Calculated properties

alpha-Al2O3, chlorine–calcium defect pair (Cl(O)–Ca(Al)), charge +1, spin 1/2, about C1 symmetry, nucleus: Ca with 7 O at 2.09 to 2.86 Å and 1 Cl at 2.51 Å, part of the defect, 4.0 Å from the atom with the most spin by r²SCAN on HSE06 geometries (remark: the isotropic part lacks core polarization) → isotropic ⁴³Ca hyperfine coupling a -11.4 MHz, axial ⁴³Ca hyperfine coupling b (A∥ = a + 2b) -4.01 MHz